Q: What does ωB97M-V/SMD//B3LYP-D4 give for the aqueous cleavage of the Hf-N bond of Hf(NH2)3-NHHf(NH2)3 (a cluster model of a nitrogen-rich nitride of Hf) by H2O2 (keeping its O-O bond) (3 extra explicit H2O, [etchant] = 1 M, incoming ligand coordinates to the metal first) (remark: this method missed its lab check; includes the metal's uptake of water; the metal may hold too few waters; forms with a further bridge, which can be much lower, were left out)?
A: The Gibbs free energy of the reactant complex relative to the separated reactants at 25 °C is -327.6 kJ/mol, the Gibbs free energy of the first transition state (Hf-O bond formation) relative to the separated reactants at 25 °C is -317.7 kJ/mol, the ΔG(INT1) at 25 °C relative to separated reactants (scissile bond intact, incoming non-water ligand coordinated to the metal) is -405.8 kJ/mol, the ΔG‡(TS2) with respect to the separated reactants for Hf–O bond formation at 25 °C is -377.8 kJ/mol, the ΔG of the second intermediate vs. separated reactants (bond intact, new ligand other than H2O on the metal, 25 °C) is -483.7 kJ/mol and the Gibbs free energy change from the separated reactants to the product complex at 25 °C is -435.7 kJ/mol.